ZnNbTi<sub>2</sub> in I4/mmm, (1 0 0)-oriented surface, film thickness 5.9 Å; r2SCAN+SOC; electronic density of states near the Fermi level (within about 0.2 eV): 1.200 states/eV per atom
VTiO<sub>4</sub> in Pmma, (1 1 0)-oriented surface, film thickness 7.9 Å; MACE-MPA-0 (machine-learned potential); surface energy per unit area: 0.89 J/m²
Ni<sub>2</sub>Y<sub>2</sub>Te in P-6m2, neutral interstitial Ni (Ni<sub>i</sub>), simulation box of 35 atoms; PBEsol; electronic density of states near the Fermi level (within about 0.4 eV): 0.840 states/eV per atom
CoNi5 in P4/mmm, (101) surface, 9.5 Å film; PBEsol; surface energy per unit area: 2.72 J/m²
Au<sub>3</sub>Ag<sub>2</sub>MgCa in C2; r2SCAN; V/N: 19.5 Å³/atom
InAg<sub>2</sub>Mg<sub>2</sub> in P4/mbm, Zn substitutional on In (Zn<sub>In</sub>), site fraction 1/6; HSE06 (remark: doubtful: it includes the strain energy of another functional's geometry); energy of substitution: 0.41 eV
Pt5Ni in Pm; PBEsol+SOC; electronic density of states near the Fermi level (within about 0.4 eV): 1.567 states/eV per atom; largest local spin magnetic moment μ<sub>spin</sub>: 0.673 μB; largest single-atom μ<sub>orb</sub> (magnitude): 0.046 μB
GaNi<sub>4</sub>Ta in C2/m, (1 0 0)-oriented surface, film thickness 8.5 Å; HSE06 (remark: doubtful: it includes the strain energy of another functional's geometry); surface energy per unit area: 1.94 J/m²
Sc<sub>5</sub>SiS<sub>4</sub> in I4/m, (1 1 0)-oriented surface, film thickness 5.8 Å; LDA; WF: 3.14 eV
HfLi<sub>2</sub>K<sub>2</sub>Se<sub>4</sub> in C2/m, (0 1 0)-oriented surface, film thickness 8.0 Å; HSE06; surface energy per unit area: 0.40 J/m²
CdAs2 in P41212, (001) surface, 10.3 Å film; HSE06; surface energy per unit area: 0.31 J/m²
InAlSe2 in C2/c; LDA; calculated E<sub>g</sub>^dir: 0.770 eV
SbIn3S6 in P21/m; revTPSS (remark: doubtful: it includes the strain energy of another functional's geometry); ΔH<sub>f</sub>: -0.49 eV atom⁻¹
InCaSrN in Cmcm, Pb substitutional on Ca (Pb<sub>Ca</sub>), site fraction 1/8; TM; electronic density of states near the Fermi level (within about 0.4 eV): 0.331 states/eV per atom
YCaS<sub>2</sub> in C2/m; r2SCAN+SOC; V/N: 21.9 Å³/atom
Sn<sub>2</sub>RbCl<sub>5</sub> in I4/mcm, Ga substitutional on Sn (Ga<sub>Sn</sub>), 12.5% Ga doping; r2SCANh (remark: doubtful); calculated largest spacing between adjacent energy levels near the Fermi level: 2.006 eV
CoRuTa in P6<sub>3</sub>/mmc, (10-10)-oriented surface, film thickness 14.6 Å; BEEF-vdW; WF: 4.20 eV
In<sub>2</sub>AgPSe<sub>2</sub> in I-4m2, S substitutional on Se (S<sub>Se</sub>), site fraction 1/10; PBEsol; calculated electronic gap between occupied and empty levels: 0.000 eV
Al<sub>5</sub>NiPt<sub>3</sub> in P3m1, Ga substitutional on Al (Ga<sub>Al</sub>) (site 4 of 5), site fraction 1/20; PBEsol; energy of substitution: 0.45 eV
AgPd<sub>2</sub>Hf in P4/mmm; PET-OMat-S (machine-learned potential); lowest zone-center optical phonon frequency (negative if imaginary): 91.46 cm⁻¹
davemaoite (monocalcium silicate) in Pm-3m, Sr substitutional on Ca (Sr<sub>Ca</sub>), site fraction 1/8; HSE06; calculated largest spacing between adjacent energy levels near the Fermi level: 5.761 eV; calculated electronic gap between occupied and empty levels: 5.761 eV
VHfS<sub>2</sub>Te<sub>2</sub> in P2/m; rev-vdW-DF2; V/N: 23.3 Å³/atom
RhMo<sub>2</sub>V<sub>3</sub> in P4/mmm; SCAN+rVV10; electronic density of states near the Fermi level (within about 0.4 eV): 0.821 states/eV per atom
HgCaSrP<sub>2</sub> in Cmc2<sub>1</sub>, (0 1 0)-oriented surface, film thickness 8.3 Å; vdW-DF-C09; CBM depth below vacuum: 1.67 eV